{"compound": "tetragonal Mg₂MnO₄ (magnesium manganese oxide)", "space_group": "P4₁22", "system": "temperature: 300 K", "method": "r2SCAN+U", "third- to second-order force ratio F_3/F_2 in percent at classical thermal displacements": 14, "percent 4-phonon contribution to τ⁻¹ of heat-carrying phonons": 2, "100 × κ_C/(κ_P + κ_C)": 2}
{"compound": "monoclinic Mo₂BaTeO₉", "space_group": "P2₁", "system": "temperature: 300 K", "method": "r2SCAN meta-GGA", "third- to second-order force ratio F_3/F_2 in percent at classical thermal displacements": 14, "percent 4-phonon contribution to τ⁻¹ of heat-carrying phonons": 15, "100 × κ_C/(κ_P + κ_C)": 35}
{"compound": "tetragonal CuIn₅Se₈ (copper indium selenide)", "space_group": "P4̄2m", "system": "temperature: 300 K", "method": "r2SCAN+rVV10", "third- to second-order force ratio F_3/F_2 in percent at classical thermal displacements": 20, "percent 4-phonon contribution to τ⁻¹ of heat-carrying phonons": 17, "100 × κ_C/(κ_P + κ_C)": 3}
{"compound": "triclinic Te₂O₃F₂", "space_group": "P1̄", "system": "temperature: 300 K", "method": "r2SCAN+rVV10", "third- to second-order force ratio F_3/F_2 in percent at classical thermal displacements": 14, "percent 4-phonon contribution to τ⁻¹ of heat-carrying phonons": 6, "100 × κ_C/(κ_P + κ_C)": 9}
{"compound": "rhombohedral CaZrN₂ (calcium zirconium nitride)", "space_group": "R3̄m", "system": "temperature: 600 K", "method": "r2SCAN meta-GGA", "third- to second-order force ratio F_3/F_2 in percent at classical thermal displacements": 17, "percent 4-phonon contribution to τ⁻¹ of heat-carrying phonons": 15, "100 × κ_C/(κ_P + κ_C)": 7}
{"compound": "tetragonal CaB₂C₂", "space_group": "I4/mcm", "system": "temperature: 300 K", "method": "r2SCAN meta-GGA", "third- to second-order force ratio F_3/F_2 in percent at classical thermal displacements": 12, "percent 4-phonon contribution to τ⁻¹ of heat-carrying phonons": 8, "100 × κ_C/(κ_P + κ_C)": 1}
{"compound": "hexagonal Ba₃AlN₃ (barium aluminum nitride)", "space_group": "P6₃/m", "system": "temperature: 300 K", "method": "r2SCAN meta-GGA", "third- to second-order force ratio F_3/F_2 in percent at classical thermal displacements": 19, "percent 4-phonon contribution to τ⁻¹ of heat-carrying phonons": 9, "100 × κ_C/(κ_P + κ_C)": 8}
{"compound": "melilite-type Be₂Y₂GeO₇", "system": "temperature: 600 K", "method": "r2SCAN meta-GGA", "third- to second-order force ratio F_3/F_2 in percent at classical thermal displacements": 21, "percent 4-phonon contribution to τ⁻¹ of heat-carrying phonons": 11, "100 × κ_C/(κ_P + κ_C)": 26}
{"compound": "orthorhombic SrNiC₂ (strontium nickel carbide)", "space_group": "Amm2", "system": "temperature: 600 K", "method": "r2SCAN meta-GGA", "third- to second-order force ratio F_3/F_2 in percent at classical thermal displacements": 24, "percent 4-phonon contribution to τ⁻¹ of heat-carrying phonons": 10, "100 × κ_C/(κ_P + κ_C)": 2}
{"compound": "trigonal BaSnP₂O₈", "space_group": "P3̄", "system": "temperature: 600 K", "method": "r2SCAN meta-GGA", "third- to second-order force ratio F_3/F_2 in percent at classical thermal displacements": 19, "percent 4-phonon contribution to τ⁻¹ of heat-carrying phonons": 26, "100 × κ_C/(κ_P + κ_C)": 31}
{"compound": "chalcopyrite ZnGeSb₂", "space_group": "I4̄2d", "system": "temperature: 300 K", "method": "r2SCAN+rVV10", "third- to second-order force ratio F_3/F_2 in percent at classical thermal displacements": 18, "percent 4-phonon contribution to τ⁻¹ of heat-carrying phonons": 14, "100 × κ_C/(κ_P + κ_C)": 1}
{"compound": "ZnFeAlO4", "space_group": "Imma", "system": "at 300 K", "method": "r2SCAN+U", "third- to second-order force ratio F_3/F_2 in percent at classical thermal displacements": 14, "percent 4-phonon contribution to τ⁻¹ of heat-carrying phonons": 3, "100 × κ_C/(κ_P + κ_C)": 2}
{"compound": "hexagonal Sm₃WO₉B", "space_group": "P6₃", "system": "temperature: 600 K", "method": "r2SCAN meta-GGA", "third- to second-order force ratio F_3/F_2 in percent at classical thermal displacements": 20, "percent 4-phonon contribution to τ⁻¹ of heat-carrying phonons": 10, "100 × κ_C/(κ_P + κ_C)": 33}
{"compound": "monoclinic Sr₃AsP", "space_group": "P2₁/c", "system": "temperature: 300 K", "method": "r2SCAN+rVV10", "third- to second-order force ratio F_3/F_2 in percent at classical thermal displacements": 18, "percent 4-phonon contribution to τ⁻¹ of heat-carrying phonons": 8, "100 × κ_C/(κ_P + κ_C)": 15}
{"compound": "YWN3", "space_group": "Pm", "system": "at 300 K", "method": "r2SCAN meta-GGA", "third- to second-order force ratio F_3/F_2 in percent at classical thermal displacements": 13, "percent 4-phonon contribution to τ⁻¹ of heat-carrying phonons": 4, "100 × κ_C/(κ_P + κ_C)": 1}
{"compound": "monoclinic ordered Mg₀.₅Cd₀.₅Te", "space_group": "Pm", "system": "temperature: 300 K", "method": "r2SCAN+rVV10", "third- to second-order force ratio F_3/F_2 in percent at classical thermal displacements": 23, "percent 4-phonon contribution to τ⁻¹ of heat-carrying phonons": 22, "100 × κ_C/(κ_P + κ_C)": 2}